Simulation summary

| crystal | space group | experimental value | functional | result |
|---|---|---|---|---|
| FeF₃ | P6/mmm | FeF3 (hexagonal): density = 3.52 g/cm³ | r2SCAN+U | density 3.01 g/cc; ΔE vs. competing phases 19 meV/atom |
| Li₂₆AgBi₉ | P6₃/mcm | - | r2SCAN+rVV10 | density 4.79 g/cc; ΔE vs. competing phases 8 meV/atom; cohesive energy (E_coh) 2.48 eV atom⁻¹ |
| Al₂MoSe₄ | P1̄ | - | r2SCAN+rVV10 | density 4.63 g/cc; ΔE vs. competing phases 30 meV/atom; cohesive energy (E_coh) 4.32 eV atom⁻¹; DOS at the Fermi level 0.09 per eV per atom |
| BaZn₂S₃ | Cc | - | r2SCAN | density 4.32 g/cc; ΔE vs. competing phases 34 meV/atom; cohesive energy (E_coh) 3.75 eV atom⁻¹ |
| WMoN₄ | P6̄m2 | - | r2SCAN | density 9.81 g/cc; cohesive energy (E_coh) 5.84 eV atom⁻¹ |
| NiAu₂ZrO₄ | C2/m | - | r2SCAN+U | density 9.36 g/cc; ΔE vs. competing phases 111 meV/atom |
| YCo₃Ti₂N₄ | C2/m | - | r2SCAN | density 6.20 g/cc; ΔE vs. competing phases 122 meV/atom; cohesive energy (E_coh) 5.76 eV atom⁻¹; DOS at the Fermi level 0.30 per eV per atom |
| V₃O₅ | Cc | V3O5 (P2/c): density = 4.73 g/cm³ | r2SCAN+U | density 4.69 g/cc; ΔE vs. competing phases -9 meV/atom |
| Ga | Cmcm | Ga (Cmce): cohesive energy = 2.82 eV per atom (heat of atomization); Ga (face-centred orthorhombic, Cmce): density = 5.91 g/cm³ (293 K) | r2SCAN | density 5.78 g/cc; cohesive energy (E_coh) 2.83 eV atom⁻¹; DOS at the Fermi level 0.157 per eV per atom |
| K₃NaBi₂ | P3̄m1 | - | optB86b-vdW | density 3.60 g/cc; ΔE vs. competing phases 267 meV/atom; DOS at the Fermi level 0.46 per eV per atom |
| Ni₄PdPt | P4/mmm | - | r2SCAN | density 12.13 g/cc; cohesive energy (E_coh) 4.77 eV atom⁻¹; DOS at the Fermi level 1.26 per eV per atom |
| FrFe₂Cl₇ | Aea2 | - | r2SCAN+U | density 3.07 g/cc; ΔE vs. competing phases 23 meV/atom |
| Zr₂GeN₄ | P4̄m2 | - | r2SCAN | density 5.92 g/cc; ΔE vs. competing phases 100 meV/atom; cohesive energy (E_coh) 6.08 eV atom⁻¹; DOS at the Fermi level 0.21 per eV per atom |
| Al₂(P₂O₆)(O₂) | P1̄ | Al2(P2O6)(O2) (P3121): density = 2.57 g/cm³ (printed as specific gravity) | r2SCAN | density 2.38 g/cc; ΔE vs. competing phases 486 meV/atom; cohesive energy (E_coh) 5.43 eV atom⁻¹ |
| TiTa₃C₄ | Pm3̄m | - | r2SCAN | density 12.17 g/cc; ΔE vs. competing phases 1 meV/atom; cohesive energy (E_coh) 8.19 eV atom⁻¹; DOS at the Fermi level 0.29 per eV per atom |
| CaMgRh₂O₅ | P6₃/mmc | - | r2SCAN | density 5.79 g/cc; ΔE vs. competing phases 274 meV/atom; cohesive energy (E_coh) 4.89 eV atom⁻¹ |